{"compound": "Si", "space_group": "Fd-3m, No. 227", "system": "Au substituting for Si at the 90° Shockley partial, Burgers vector 1/6⟨112⟩, line along ⟨110⟩, glide plane (111), core structure: glide set, with the double-period reconstruction, one defect per 15.4 Å of line", "method": "dielectric-dependent r2SCAN hybrid on r2SCAN geometries", "remark": "the same calculation in r2SCAN missed its lab check; may be wrong, to judge by measurements", "binding energy to the dislocation (positive if they attract, Fermi level at mid-gap, charge -1 at the core and 0 in the bulk) [eV]": 1.39}